Computed values

Task: estimate the DFT-LDA result for the (112̄0) PbFrCO₃F surface in P6̄m2, No. 187 (13.5 Å thick).
Answer: ionisation energy 5.67 eV

Q: What does MS1 give for a two-dimensional (2D) nanosheet of SiBiTe₃ in R3̄, No. 148 (layer count 1)?
A: The ionisation energy is 5.40 eV.